{"compound": "Ta4As5P3", "space_group": "P1", "method": "HISS", "formation energy referenced to the C2/m phases of TaP2 and TaAs2 [meV/atom]": 14.18}
{"compound": "Ta4AsP7", "space_group": "P1", "method": "DFT-HSE06", "formation energy referenced to the C2/m phases of TaP2 and TaAs2 [meV/atom]": 6.979}